Computed values

crystal; system; functional; remark; core-level In 3d binding-energy shift (relative to its element's mean in the defect-free film) [eV]
amorphous InGaZnO4; "In atom (with a share of the trapped electrons; neighbours O at 2.18, 2.22, 2.25, 2.25 and 2.34 Å; nearest metal In at 3.04 Å; 5.46 Å from the defect) at interstitial H (charge -1; as a hydroxyl; nearest metals Zn at 2.6 Å, Zn at 2.7 Å, In at 2.7 Å, In at 2.9 Å and Zn at 3.4 Å)"; r²SCAN ΔSCF; "not checked against measurements; a learned potential made the glass; it may ionize in a larger cell; metals trap two of the electrons, and in HSE06 such forms are almost never as stable as charge +1; without the cell's charged background, about 0.2 eV higher per unit of positive charge"; -0.43